We ran the Boltzmann equation for a metal (r²SCAN, scaled by Ziman's formula, with PBEsol's spin-orbit correction) on Hf$_2$ZrB$_2$C$_2$ (R-3m) (spin-orbit: if heavy) and found that its r2SCAN Ziman electron-phonon resistivity at 77 K, SOC-corrected where applicable is 0.97 μΩ·cm.

We ran r²SCAN on the (0 0 1) surface plane of SiC (Pbca) and found that its surface energy per unit area is 2.86 J/m2. When SiC (phase not stated) is measured, the mean surface energy is 2.8 J/m² (ceramic).

When Cs$_2$LiBi (P6$_3$/mmc) (temperature: 600, bands: hse06, carriers: holes, doping: 19) is calculated with phonons at Γ and the response to a field (r²SCAN+rVV10), the DC dielectric constant specified in the AMSET settings is 10.7 and the effective polar phonon energy is 13 meV.

When InAl$_3$Bi$_3$As (R3m) is calculated with r²SCAN, the computed E$_{gap}$ is 0.00 eV.

We ran r²SCAN on the (103) surface of KZn2Sb2 (I4/mmm) and found that its work function is 4.21 eV.

When TaB$_2$ (R-3m) is calculated with r²SCAN with the coupling to phonons, the r2SCAN Sommerfeld coefficient is 1.88 mJ/(mol K²).

We ran r²SCAN, from the optical spectrum on Li$_3$Hg (Pm-3m) and found that its intraband plasma frequency is 6.72 eV.

When the (11-20) surface plane of Fe$_7$Ru$_2$Si$_9$ (P-3m1) (treated as non-magnetic) is calculated with r²SCAN, the surface energy per unit area is 1.80 J/m2.

We ran HSE06 on LiAlSn$_3$O$_8$ (P6$_3$mc) and found that its mean atomic volume is 11.3 A^3/atom.

We ran isotropic Eliashberg theory in r²SCAN on Zr$_3$Rh$_2$IrIn$_3$ (P-6) and found that its isotropic Eliashberg T$_c$ (r2SCAN) is 2.7 K.

We ran r²SCAN+rVV10 on (H$_3$O)NO$_3$ (Pna2$_1$) and found that its total magnetic moment per atom is 0.00 μB/atom.

We ran Boltzmann equation in PET-MAD, on a structure that the potential relaxed and DFT didn't on LiTlCuInTe4 (I-4) (temperature: 300) and found that its MLIP-BTE ⟨κ$_{lat}$⟩ at 300 K is 3.93 W/(m K), its lattice thermal conductivity along the most conductive direction at 300 K from the Boltzmann transport equation with a machine-learned potential is 4.02 W/(m K), its smallest eigenvalue of κ$_{lat}$ (ML potential, phonon BTE, T = 300 K) is 3.75 W/(m K), its lattice thermal conductivity anisotropy ratio κ$_{max}$/κ$_{min}$ at 300 K (BTE, machine-learned potential) is 1.07, its MLIP-BTE average κ$_{lat}$ at 300 K with no isotope scattering is 3.97 W/(m K) and its average phonon broadening relative to mode frequency at 300 K from the BTE with a machine-learning force field is 2.03 %.

When the (11-22) surface plane of LaGaTeO$_6$ (P312) is calculated with r²SCAN, the surface energy per unit area is 1.18 J/m2.

When ordered Ba$_{0.75}$Sr$_{0.25}$Si$_2$ (P-4m2) is calculated with r²SCAN, the ρ$_{calc}$ is 4.00 g/cm3, the cohesive energy is 4.16 eV per atom and the electronic DOS g(E$_F$) is 0.348 per eV per atom.

When CuAuGa$_2$Te$_4$ (I-4) is calculated with r²SCAN, the total magnetic moment per atom is 0.00 μB/atom.

When Zn3FeSe4 (Pmm2) (carriers: holes) is calculated with HSE06 (remark: without spin-orbit coupling), the HSE06 hole effective mass along the lightest direction is 0.36 m0, the HSE06 hole effective mass along the heaviest direction is 1.74 m0, the assured hole DOS mass m$_{dh}$ calculated with the HSE06 hybrid functional is 0.91 m0, the hole Fermi surface complexity factor (HSE06) is 1.4, the assured hole Fermi surface complexity factor (HSE06) is 1.4 and the minimum vertical separation between the two highest valence bands near the VBM (HSE06) is 0.22 eV.

We ran r²SCAN on the (10-14) surface plane of CuMgS$_2$ (R3m) and found that its surface energy per unit area is 0.44 J/m2.

When TeO$_2$ (P3$_1$21) is calculated with HSE06, the computed E$_{gap}$ is 3.76 eV. In experiments on TeO2 (amorphous), the optical gap is 3.79 eV (UV optical absorption).

When the (1 1 0) surface plane of CdAs$_4$ (P4$_1$2$_1$2) is calculated with r²SCAN+rVV10, the surface energy per unit area is 0.69 J/m2.

When Sr$_9$Y$_2$O$_{12}$ (P-3m1) is calculated with HSE06, the computed direct band gap is 4.98 eV.

We ran r²SCAN+rVV10 on ordered Cs$_{0.5}$Na$_{0.5}$SnSb (P3m1) and found that its shear modulus of elasticity is 15 GPa and its elastic modulus is 38 GPa.

We ran r²SCAN+rVV10 on LiSb$_4$Se$_4$S$_4$ (F-43m) and found that its total magnetic moment per atom is 0.00 μB/atom.

We ran r²SCAN on FeCo$_3$AlSi (P3m1) and found that its total magnetic moment per atom is 1.00 μB/atom.

When ZnGa$_3$Al$_2$As$_6$ (P-4m2) is calculated with r²SCAN, the bulk modulus B is 71 GPa.

We ran r²SCAN on Y$_5$Sb$_4$Se (I4/m) and found that its total magnetic moment per atom is 0.00 μB/atom.

When InBi (P4/mmm) is calculated with PBEsol, the total magnetic moment per atom is 0.00 μB/atom.

When KZn2ScO4 (R-3m) (temperature: 300) is calculated with Boltzmann equation in PET-MAD, on a structure that the potential relaxed and DFT didn't, the MLIP-BTE ⟨κ$_{lat}$⟩ at 300 K is 13.37 W/(m K), the lattice thermal conductivity along the most conductive direction at 300 K from the Boltzmann transport equation with a machine-learned potential is 17.39 W/(m K), the smallest eigenvalue of κ$_{lat}$ (ML potential, phonon BTE, T = 300 K) is 5.33 W/(m K), the lattice thermal conductivity anisotropy ratio κ$_{max}$/κ$_{min}$ at 300 K (BTE, machine-learned potential) is 3.26, the MLIP-BTE average κ$_{lat}$ at 300 K with no isotope scattering is 13.81 W/(m K) and the average phonon broadening relative to mode frequency at 300 K from the BTE with a machine-learning force field is 1.80 %.

We ran r²SCAN on LuNiSi (Pnma) and found that its mean atomic volume is 15.9 A^3/atom.

When ordered HgAs$_{1.5}$P$_{0.5}$ (P2$_1$) is calculated with derived from AMSET without the carriers' screening of phonons (r²SCAN's bands fitted to HSE06's, with spin-orbit coupling), and from the phonons' Boltzmann equation (r²SCAN), the dimensionless figure of merit at 600 K, optimized over hole concentration, with the phonon thermal conductivity scaled from 300 K is 1.78.

When Tl$_2$LaBr$_5$ (Pnma) is calculated with r²SCAN+rVV10, the bulk modulus B is 24 GPa.

When PbBiTeI$_3$ (P-4m2) (temperature: 300) is calculated with r²SCAN+rVV10, the maximum directional lattice thermal conductivity at 300 K from the Boltzmann transport equation with r2SCAN is 0.50 W/(m K), the isotopically pure average lattice thermal conductivity at 300 K (r2SCAN, BTE) is 0.49 W/(m K), the proportion of heat-carrying phonon scattering due to four-phonon interactions in an r2SCAN BTE calculation at 300 K is 11.0 %, the MFP below which phonons contribute 50% of κ$_{lat}$ at 300 K (r²SCAN, BTE) is 34.5 nm, the r2SCAN-BTE κ$_l$ ∥ a at 300 K is 0.50 W/(m K) and the b-axis lattice thermal conductivity at 300 K from the Boltzmann transport equation with r2SCAN is 0.50 W/(m K).

When YCu2Ga (Fm-3m) is calculated with LDA, the bulk modulus B is 114 GPa.